Computed values

Formula; Case; Method; Remark; Lower end of the Si–Si bond-length range [Å]; max. Si-Si bond distance [Å]; Si–Br bond length to the adsorbate [Å]
clean (100) surface of silicon with p(2×2) ordering of buckled dimers; "surface Si atom (bonded to 3 Si, and to Br of the adsorbate; 0.3 Å below the adsorbate-free surface's top heavy atom; one of 2 alike) beside reacted Br2 (split into 2 × Br (on Si)), coverage 0.85 × 10¹⁴ cm⁻²"; r2SCAN+rVV10; other products may be lower; 2.36; 2.42; 2.24